Simulation summary

formula  space group  case  method  remark  specific surface energy [J/m^2]
CsAuH3  I4/mmm  (100) surface, 12.5 Å film  PET-MAD-S 1.6 (machine-learned potential)  -  0.20
(100)-oriented SrRuGe3 surface  #107  8.9-Å-thick slab  vdW-DF-cx  doubtful: it includes the strain energy of another functional's geometry  1.14
(100)-oriented CsRbPdSe2 surface  #44  3.8-Å-thick slab  r2SCAN  -  0.49
MgS2  R-3m  (11-20) surface, 9.8 Å film  LDA  doubtful: it includes the strain energy of another functional's geometry  0.80
(110)-oriented Mg2Hf2Ti surface  #139  6.4-Å-thick slab  r²SCAN+SOC  doubtful: it includes the strain energy of another functional's geometry  1.57
Co2PtNi4  Imm2  (010) surface, 7.0 Å film  r2SCAN  doubtful: it includes the strain energy of another functional's geometry  2.37
(101)-oriented Y5Ag surface  #123  13.6-Å-thick slab  BLYP  doubtful: it includes the strain energy of another functional's geometry  0.92
RhPd3  I4/mmm  (100) surface, 7.7 Å film  HSE12s  doubtful: it includes the strain energy of another functional's geometry  1.62
Ca4SnP  P4/mmm  (101) surface, 16.4 Å film  r2SCAN  -  0.53
(100)-oriented BaCu2GaS4 surface  #121  15.8-Å-thick slab  HSE06  doubtful: it includes the strain energy of another functional's geometry  0.32
(001)-oriented KGaH2 surface  #63  18.0-Å-thick slab  LDA  doubtful: it includes the strain energy of another functional's geometry  0.73
(001)-oriented HfWS4 surface  #4  11.7-Å-thick slab  PBEsol  -  0.78
(110)-oriented Co4AgAl5 surface  #123  4.0-Å-thick slab  PET-OMat-S (machine-learned potential)  -  1.82
(100)-oriented Hf2PdGe2 surface  #127  9.8-Å-thick slab  optB88-vdW  doubtful: it includes the strain energy of another functional's geometry  1.79
(11-20)-oriented GdCd2 surface  #191  7.4-Å-thick slab  PBEsol  -  1.13
(100)-oriented CaMnSb2 surface  #129  6.4-Å-thick slab  CHGNet 0.3.0 (machine-learned potential)  not the ground state  0.54